First-principles data

[PET-MAD-S 1.6+D3(BJ) (machine-learned potential)] rhombohedral GaZnPS in #160, (11-20)-oriented surface, t_film = 3.8 Å: surface energy γ = 0.73 J/m^2
[PET-OMAD-S (machine-learned potential)] rhombohedral NbScC2 in #166, (11-20)-oriented surface, t_film = 9.5 Å: surface energy γ = 3.07 J/m^2
[EAM (force field)] rhombohedral PdFe in #166, (11-20)-oriented surface, t_film = 5.4 Å: surface energy γ = 1.82 J/m^2
[SevenNet-0+D3(BJ) (machine-learned potential)] rutile GeO2 in #136, (100)-oriented surface, t_film = 11.1 Å: surface energy γ = 1.17 J/m^2
[TPSS] baddeleyite-type HfO2, (001)-oriented surface, t_film = 5.2 Å (remark: doubtful: it includes the strain energy of another functional's geometry): surface energy γ = 1.36 J/m^2
[PET-OMAD-S (machine-learned potential)] rhombohedral Ti2CN in #166, (11-20)-oriented surface, t_film = 6.0 Å: surface energy γ = 3.46 J/m^2
[LDA] anti-rutile Ti2N, (100)-oriented surface, t_film = 12.4 Å (remark: doubtful: it includes the strain energy of another functional's geometry): surface energy γ = 3.50 J/m^2
[MACE-MPA-0 (machine-learned potential)] theta-Al2O3, (100)-oriented surface, t_film = 5.8 Å: surface energy γ = 0.58 J/m^2 [experimental value: Al2O3 (phase not stated): mean surface energy 0.905 J/m² (polycrystal)]
[PET-OMat-S (machine-learned potential)] orthorhombic NiCoFe2B2 in #42, (110)-oriented surface, t_film = 3.6 Å: surface energy γ = 2.41 J/m^2
[PBE] trigonal AlIn2As3 in #156, (11-20)-oriented surface, t_film = 4.3 Å: surface energy γ = 0.40 J/m^2
[LDA] rock-salt KCl in Fm-3m, (001) surface, 12.4 Å film: surface energy γ = 0.20 J/m^2 [experimental value: surface energy 0.11 J/m² (single crystal, (001) face, 298 K, in air, cleavage)]
[PBE] trigonal Pb3S2Se in #164, (11-20)-oriented surface, t_film = 8.6 Å: surface energy γ = 0.24 J/m^2
[PET-MAD-S 1.6 (machine-learned potential)] orthorhombic CaF2 in #26, (010)-oriented surface, t_film = 4.2 Å: surface energy γ = 0.72 J/m^2 [experimental value: CaF2 (Fm-3m): surface energy 0.45 J/m² (experimental)]
[PBE] monoclinic NiPdSi2 in #4, (001)-oriented surface, t_film = 4.6 Å (remark: doubtful: it includes the strain energy of another functional's geometry): surface energy γ = 0.62 J/m^2
[rev-vdW-DF2] monoclinic ordered Sc0.6In0.4N in #12, (100)-oriented surface, t_film = 9.3 Å (remark: doubtful: it includes the strain energy of another functional's geometry): surface energy γ = 3.08 J/m^2
[WC] hexagonal BiMn in #194, (11-20)-oriented surface, t_film = 6.3 Å: surface energy γ = 1.03 J/m^2
[MACE-MPA-0 (machine-learned potential)] rhombohedral NbNaO3 in #161, (11-20)-oriented surface, t_film = 11.0 Å: surface energy γ = 0.82 J/m^2
[PBEsol] monoclinic SnGe2Te3 in #8, (010)-oriented surface, t_film = 6.4 Å: surface energy γ = 0.43 J/m^2
[PBEsol] trigonal GaNbC2 in #164, (11-20)-oriented surface, t_film = 7.0 Å: surface energy γ = 1.89 J/m^2
[MACE-MPA-0 (machine-learned potential)] trigonal Al2CaSi2 in #164, (11-20)-oriented surface, t_film = 4.2 Å: surface energy γ = 0.92 J/m^2
[PBEsol] rutile CrO2 in #136, (100)-oriented surface, t_film = 6.6 Å: surface energy γ = 1.18 J/m^2
[PET-OMat-S (machine-learned potential)] tetragonal Ni2LaAs2 in #139, (101)-oriented surface, t_film = 3.8 Å: surface energy γ = 0.81 J/m^2
[PBEsol] rock-salt ZrC in #225, (001)-oriented surface, t_film = 9.4 Å (remark: doubtful: it includes the strain energy of another functional's geometry): surface energy γ = 1.86 J/m^2 [experimental value: ZrC (Fm-3m): mean surface energy 0.9 J/m²]
[LDA] rhombohedral SiC in #160, (11-20)-oriented surface, t_film = 6.2 Å (remark: doubtful: it includes the strain energy of another functional's geometry): surface energy γ = 2.95 J/m^2 [experimental value: SiC (phase not stated): mean surface energy 2.8 J/m² (ceramic)]